KLuSnO4 in Pnma, orthorhombic by r2SCAN+rVV10 → volume 13.5 Å³ per atom
Si: the Si(001) surface with 6 F added, structure 00ea5f by PBEsol → energy from the start -0.33 eV
PdO2 in P-3m1, (0001) surface by r2SCAN+rVV10 → semilocal ionisation energy 7.75 eV, semilocal electron affinity 6.62 eV
(001)-oriented Mg3Pd2Au2 surface in I4/mmm, tetragonal by r2SCAN → work function 4.83 eV
RbKI in R3m, rhombohedral by vdW-DF-cx → magnetic moment 0.00 μB per atom
Tb2Ni2In in Cmmm by r2SCAN → formation energy -0.56 eV per atom
La3Lu5Ni8 in Pm-3m by r2SCAN → magnetic moment 0.00 μB per atom
Pt/Co/Ru(0001) under −1% strain at 400 °C and 10000 Pa by RPBE → lowest exchange energy with the second layer 0.42 eV, barrier of O + H 0.50 eV, barrier of OH + H 0.13 eV
fluorite-type MgF2 by r2SCAN → formation energy -3.68 eV per atom; vs experiment: MgF2 (P42/mnm): formation enthalpy = -1101 kJ/mol (298 K)
BaLaYMgPo5 in Cmc21 by HSE06 → computed least direct gap 1.24 eV
delafossite AgCoO2 in R-3m, rhombohedral by r2SCAN → shear modulus 58 GPa, Young's modulus 158 GPa
NbC on 2.8 nm HfO2 and 0.6 nm SiO2, oxygen plane with 1 N by LDA → threshold voltage -0.240 V, log10 of the gate leakage -5.02 A/cm², effective work function 3.97 eV, work of separation 5.40 J/m²
Cs3Bi2Cl9 in R3m, rhombohedral by r2SCAN+rVV10 → magnetic moment 0.00 μB per atom
La2(CN2)NCl in Cmmm, orthorhombic by r2SCAN → density 4.77 g/cm³, energy above competing phases -96 meV/atom, cohesive energy 6.05 eV/atom
NaVMoO6 in Cm, monoclinic by r2SCAN+U → formation energy -2.17 eV per atom
(011)-oriented ScGa2 surface in Imma, orthorhombic by PBE → surface energy 1.04 J/m²